First-principles data

CsNaMnCl<sub>4</sub> (#11) / r²SCAN+U+rVV10 / mean Bader basin volume V<sub>Bader</sub> of Cs 38.0 Å³ / mean Bader basin volume V<sub>Bader</sub> of Na 10.0 Å³ / mean Bader basin volume V<sub>Bader</sub> of Mn 13.4 Å³ / mean Bader basin volume V<sub>Bader</sub> of Cl 35.3 Å³
LaPdAl (#57) / r²SCAN / mean Bader basin volume V<sub>Bader</sub> of La 23.5 Å³ / mean Bader basin volume V<sub>Bader</sub> of Pd 26.2 Å³ / mean Bader basin volume V<sub>Bader</sub> of Al 16.0 Å³
Mn2(SO4)(OH)2 (C2/c) / r²SCAN+U / mean Bader basin volume V<sub>Bader</sub> of Mn 10.8 Å³ / mean Bader basin volume V<sub>Bader</sub> of H 2.1 Å³ / mean Bader basin volume V<sub>Bader</sub> of S 3.5 Å³ / mean Bader basin volume V<sub>Bader</sub> of O 14.7 Å³
Ca<sub>5</sub>Hg<sub>3</sub> (#140) / r²SCAN / mean Bader basin volume V<sub>Bader</sub> of Ca 17.9 Å³ / mean Bader basin volume V<sub>Bader</sub> of Hg 51.7 Å³
Fe<sub>2</sub>Al<sub>3</sub>Si<sub>3</sub> (#14) / r²SCAN / mean Bader basin volume V<sub>Bader</sub> of Fe 17.4 Å³ / mean Bader basin volume V<sub>Bader</sub> of Al 6.2 Å³ / mean Bader basin volume V<sub>Bader</sub> of Si 16.8 Å³
CsLiInBr<sub>3</sub> (#11) / r²SCAN+rVV10 / mean Bader basin volume V<sub>Bader</sub> of Cs 38.4 Å³ / mean Bader basin volume V<sub>Bader</sub> of Li 3.9 Å³ / mean Bader basin volume V<sub>Bader</sub> of In 33.7 Å³ / mean Bader basin volume V<sub>Bader</sub> of Br 42.5 Å³
MgAuZn<sub>2</sub> (#119) / r²SCAN / mean Bader basin volume V<sub>Bader</sub> of Mg 5.6 Å³ / mean Bader basin volume V<sub>Bader</sub> of Au 26.1 Å³ / mean Bader basin volume V<sub>Bader</sub> of Zn 15.9 Å³
Sr<sub>3</sub>CaRhO<sub>6</sub> (#167) / r²SCAN / mean Bader basin volume V<sub>Bader</sub> of Sr 16.3 Å³ / mean Bader basin volume V<sub>Bader</sub> of Ca 11.8 Å³ / mean Bader basin volume V<sub>Bader</sub> of Rh 10.7 Å³ / mean Bader basin volume V<sub>Bader</sub> of O 14.1 Å³
Hf<sub>2</sub>GeP (#194) / r²SCAN / mean Bader basin volume V<sub>Bader</sub> of Hf 14.1 Å³ / mean Bader basin volume V<sub>Bader</sub> of Ge 24.9 Å³ / mean Bader basin volume V<sub>Bader</sub> of P 23.2 Å³
CrCoAl12 (Amm2) / r²SCAN / mean Bader basin volume V<sub>Bader</sub> of Cr 25.4 Å³ / mean Bader basin volume V<sub>Bader</sub> of Co 30.1 Å³ / mean Bader basin volume V<sub>Bader</sub> of Al 12.9 Å³
FrCuCrTe<sub>3</sub> (#11) / r²SCAN+rVV10 / mean Bader basin volume V<sub>Bader</sub> of Fr 43.0 Å³ / mean Bader basin volume V<sub>Bader</sub> of Cu 14.6 Å³ / mean Bader basin volume V<sub>Bader</sub> of Cr 12.1 Å³ / mean Bader basin volume V<sub>Bader</sub> of Te 38.9 Å³
La3SiBr3 (I4132) / r²SCAN+rVV10 / mean Bader basin volume V<sub>Bader</sub> of La 24.7 Å³ / mean Bader basin volume V<sub>Bader</sub> of Si 34.8 Å³ / mean Bader basin volume V<sub>Bader</sub> of Br 38.1 Å³
YMg<sub>5</sub>Ni (#63) / r²SCAN / mean Bader basin volume V<sub>Bader</sub> of Y 19.2 Å³ / mean Bader basin volume V<sub>Bader</sub> of Mg 17.1 Å³ / mean Bader basin volume V<sub>Bader</sub> of Ni 44.3 Å³
NbNi<sub>3</sub>Pt<sub>4</sub> (#139) / r²SCAN / mean Bader basin volume V<sub>Bader</sub> of Nb 11.4 Å³ / mean Bader basin volume V<sub>Bader</sub> of Ni 10.5 Å³ / mean Bader basin volume V<sub>Bader</sub> of Pt 17.0 Å³
HfZr<sub>6</sub>Nb (#38) / r²SCAN / mean Bader basin volume V<sub>Bader</sub> of Hf 23.5 Å³ / mean Bader basin volume V<sub>Bader</sub> of Zr 21.2 Å³ / mean Bader basin volume V<sub>Bader</sub> of Nb 29.3 Å³
La3Pd3Cu2 (Cmcm) / r²SCAN / mean Bader basin volume V<sub>Bader</sub> of La 23.0 Å³ / mean Bader basin volume V<sub>Bader</sub> of Pd 25.0 Å³ / mean Bader basin volume V<sub>Bader</sub> of Cu 17.7 Å³